| formula | system | functional | remark | ionization potential [eV] |
|---|---|---|---|---|
| InGaS2 | atomically thin sheet | PBE+SOC | doubtful | 6.2 |
| Al5InTe3Se3 | atomically thin sheet, +4% equibiaxial in-plane strain | PBEsol | doubtful | 5.3 |
| MgGeBr5Cl | atomically thin sheet | HSE06@PBE | doubtful | 7.9 |
| InS | sheet, +0.75% uniaxial strain in its plane, at right angles to a shortest lattice vector | PBE+SOC | - | 6.2 |
| GeBiSbS4 | atomically thin sheet | PW91 | - | 6.0 |
| HfPtS2Se2 | sheet, +3.2% biaxial strain in its plane | PBE0@PBE | doubtful | 6.9 |
| GeSb2Se2Te2 | atomically thin sheet | rev-vdW-DF2 | doubtful | 6.0 |
| SnSe2 | sheet, +3% biaxial strain in its plane | HSE06 | - | 6.8 |
| Mo3S4Se2 | sheet | r2SCAN | doubtful | 6.2 |
| tungsten diselenide (WSe2) | atomically thin sheet | PBE0@PBE | - | 5.6 |
| MnCl2 | sheet | PBE | not the ground state | 6.4 |
| WMoSe3Te | sheet, -0.75% uniaxial strain in its plane, at right angles to a shortest lattice vector | HSE06@PBE | doubtful | 5.4 |
| GaS | sheet | HSE06+D3(BJ) | - | 6.8 |
| CdZnF4 | sheet | HSE06@PBE | - | 10.7 |
| Sn4S5Se3 | atomically thin sheet, uniaxially strained in-plane by -1%, normal to a shortest lattice vector | HSEsol | doubtful | 6.6 |
| SnSSe | sheet | LDA | - | 6.2 |